Calculated properties

We ran r²SCAN shifted to the HSE06 gap on Hf2NaK3S6 (C2/m) and found that its refractive index at 589 nm (perpendicular to the ab plane) is 2.29, its refractive index at 589 nm (along b) is 2.43 and its refractive index at 589 nm (along a) is 2.44.
We ran r2SCAN on Bi2Pd9Hf (P4/mmm) and found that its states at Fermi level with spin-orbit coupling is 0.52 per eV per atom.
When Tl3Pb2USe6 (C2/m) is calculated with r²SCAN+rVV10, the largest spin moment within a sphere is 1.39 μB.
When ordered Ba0.5Ca0.5Zn (Pmc2_1) is calculated with r2SCAN, the quadrupole coupling size (Ca) is 2.97 MHz and the highest NQR line (Ca) is 0.570 MHz.